| Formula | Space group | Case | Theory | Formation energy from the elements [eV/atom] |
|---|---|---|---|---|
| Ba5Ru2O9(O2) | #15 | - | r2SCAN | -2.3 |
| potassium technetium nitride K3TcN3 | #14 | - | r2SCAN | -0.4 |
| Na4Sr2SiAs4 | Cmc21 | - | HSE06 | -0.8 |
| Ca2NiAl4Sn2 | I4/mmm | - | r2SCAN | -0.5 |
| cesium yttrium selenide CsYSe4 | #125 | - | r2SCAN | -1.4 |
| MgZnS2 | I-42d | - | r2SCAN | -1.3 |
| tungsten fluoride W54F | #115 | spin-restricted | r2SCAN | 0.1 |
| Nd3GeTe2 | #70 | - | r2SCAN+rVV10 | -1.6 |
| hafnium zirconium nitride HfZr4N4 | #12 | - | r2SCAN+rVV10 | -1.8 |
| In24HfSi23O72 | #149 | spin-restricted | r2SCAN | -2.4 |
| Mg2ZnSe2S | #36 | - | r2SCANh | -1.3 |
| hafnium ditelluride | #164 | - | optB86b-vdW | -0.8 |